Calculated properties

crystal; symmetry; case; functional; remark; energy of formation [eV]
InBa3S4Cl; I4/mcm; neutral indium monovacancy (V_In), 36-atom cell, from the pure elements; r2SCAN; -; 4.7
BaAuIn2Si; I4mm; neutral Si vacancy, 25-atom cell, from the pure elements; HSE06; doubtful: it includes the strain energy of another functional's geometry; 1.1
Nb2CSb; R-3m; neutral Sb vacancy, 28-atom cell, from the pure elements; HSE06; doubtful: it includes the strain energy of another functional's geometry; 2.3
Zn3Mg2S4Se; Cm; neutral sulfur monovacancy (V_S) (site 4 of 4), 30-atom cell, from the pure elements; PBEsol; doubtful: it relaxed to a cell whose proportions differ from the given one's by over 8%; 3.8
Sr3Pd7Si2; C2/m; neutral Si vacancy, 36-atom cell, from the pure elements; PET-OMat-S (machine-learned potential); -; 1.4
HfZrN2; P-6m2; neutral Zr vacancy, 48-atom cell, from the pure elements; HSE06; doubtful: it includes the strain energy of another functional's geometry; 4.2
Al6AgNiRu2; Amm2; neutral ruthenium monovacancy (V_Ru) (next to 9 Al, 1 Ni and 4 Ru), 30-atom cell, from the pure elements; optB86b-vdW; doubtful: it includes the strain energy of another functional's geometry; 1.9
CoLaMg2Ba; P4/mmm; neutral magnesium monovacancy (V_Mg), 30-atom cell, from the pure elements; PBEsol; -; 1.4
Tb2Co2I; P63/mmc; neutral I vacancy, 30-atom cell, from the pure elements; PBEsol; -; 3.5
MoTa2; P-3m1; neutral tantalum-on-molybdenum antisite defect (Ta_Mo), 36-atom cell, Ta-rich; r2SCAN; -; 0.0
Cd2CaCs2Te4; C2/m; neutral calcium-on-cadmium antisite defect (Ca_Cd), 36-atom cell, from the pure elements; PET-MAD-S 1.6 (machine-learned potential); -; -2.0
ScRu2Ga2; P4/mbm; neutral Sc-on-Ga antisite, 30-atom cell, from the pure elements; PBEsol; doubtful: the cell's symmetry or starting geometry may have kept it from a lower structure; 0.6